Simulation summary

formula & space group & system & method & result \\
\hline
tantalum diarsenide & - & (101)-oriented slab, ≈10 Å thick, As → P substitution at the outermost As sites & LDA & work function φ 5.2 eV \\
Ag2SiTe3 & Cmc21, orthorhombic & - & MGGAC & hole eff. mass (directional harmonic avg.) 0.596 m_e \\